TiCu2GeS4 in No. 8 by r²SCAN -> atomic volume 17.4 Å^3/atom
samarium bismuth oxide (Sm2Bi4O9) in No. 18 by r²SCAN -> volumetric mass density 8.16 g/cm^3, energy above the convex hull of competing phases 16 meV per atom
La3AsS3 in No. 5 by derived from a search for surface states (r2SCAN+rVV10) -> semilocal Eg(surface)/Eg(bulk) 100 %
double perovskite Ba2ScTaO6 in Fm-3m by r²SCAN -> surface energy weighted by Wulff facet area fractions 1.33 J m-2, equilibrium crystal shape (ECS) flatness 1, elongation of the equilibrium morphology 1, E_f of a 5 nm nanoparticle -3.352 eV per atom
Si: the Si(001) surface with 1 B, 1 Ge and 1 Si added, structure 1535f4 by our DFT code (PBEsol) -> total energy change from the initial state 0.23 eV
B2 OsSi, compare: structure by BEEF-vdW -> DFT formation energy E_form (BEEF-vdW) -0.328 eV per atom, BEEF-vdW ensemble standard deviation of the formation energy 0.225 eV per atom, σ(ΔE) relative to the lower-energy polymorph reported in its trial 82 meV per atom, fraction of the ensemble placing it below the lower-energy structure in its trial report 45 % [lab value: OsSi (P213): formation enthalpy = -65.2 kJ/mol, or -0.338 eV/atom (298 K)]
SrYSi4N7 in P63mc by r²SCAN -> net magnetic moment μ 0.00 Bohr magnetons per atom
crystal of GaAs with zinc doping of 10^19.5 per cm³, thermally annealed at 400 °C following 750 °C growth at anion share 0.6 under hydrogen at 10^−1 bar by our DFT code (r2SCAN) -> log10 p (cm^-3) 19.50, dopant supersaturation -0.530 eV
cesium palladium thallium germanide (CsPd2TlGe2) in No. 99 by r2SCAN+rVV10 -> E_form -0.34 eV per atom
BaTlOBr in No. 59 by rev-vdW-DF2 -> E_form -1.68 eV per atom
PoOI2 in P21/m, (102) surface by r2SCAN+rVV10 -> specific surface energy 0.20 J m-2
Ag(100)|NiO|MgO by VASP (PBE+U) -> electron work function 2.83 eV, ordering energy 49.1 meV, interfacial separation energy 0.452 J m-2
Ir2YB2C in No. 139 by r²SCAN -> atomic volume 12.5 Å^3/atom
lanthanum rhodium antimonide (LaRhSb) in No. 62 by r²SCAN -> volumetric mass density 8.56 g/cm^3, energy above the convex hull of competing phases -11 meV per atom, E_coh 5.06 eV per atom, density of states at the Fermi energy 0.76 per eV per atom
Na3Al3P4O16 in No. 2 by r²SCAN -> net magnetic moment μ 0.00 Bohr magnetons per atom
In2O3: In2O3 with 1 F and 2 H added, structure 1f0eb1 by our DFT code (PBEsol) -> total energy change from the initial state 0.28 eV